DFT (r2SCAN) predicts that cubic GaMg$_2$Ni (space group F$\bar{4}$3m, cubic) has a G of 20 GPa and an E of 55 GPa.

HSE06, on the structure from r2SCAN+U, of the electrons alone, at long wavelengths predicts that Ca3Fe7Si6O24 (space group C2) has a double refraction of 0.003 and a refractive index of 1.917.